| Crystal | System | Functional | ¹⁴N HFC principal value A_ii (lowest in magnitude) [MHz] | ¹⁴N A-tensor eigenvalue of intermediate magnitude [MHz] | A(¹⁴N) principal value (largest in magnitude) [MHz] | Core polarisation term of the ¹⁴N isotropic HFCC [MHz] |
|---|---|---|---|---|---|---|
| wurtzite AlN | Ru incorporated on the Al sublattice (RuAl), charge +2, spin 1/2, about Cs symmetry, nucleus: N with 3 Al at 1.95 to 1.96 Å and 1 Ru at 1.96 Å, 1.96 Å from the atom with the most spin | HSE06 hybrid DFT | -3.40 | -4.50 | 8.11 | -2.66 |